Simulation summary

At the r2SCAN+SOC level, Pb2CdUO6 in P21/c shows an intrinsic conductivity normalised by the relaxation time τ at 900 K of 0.00030 ×10¹⁸ per Ω m s.
According to r2SCAN+SOC, Pd5ZnSe in P4/mmm (remark: The undoped crystal's own electrons and holes change the coefficient by 10 μV/K or more up to 10²¹ per cm³ at 300 K, up to 10²¹ at 600 K and up to 10²¹ at 900 K, and the second set's often at heavier doping and lower temperature too. Those values hang on the overlap, and on giving electrons and holes the same relaxation time. r2SCAN can close a real gap. HSE06 gives these bands no gap) has an intrinsic conductivity normalised by the relaxation time τ at room temperature of 170 ×10¹⁸ per Ω m s, an intrinsic conductivity normalised by the relaxation time τ at 600 K of 170 ×10¹⁸ per Ω m s and an intrinsic conductivity normalised by the relaxation time τ at 900 K of 170 ×10¹⁸ per Ω m s.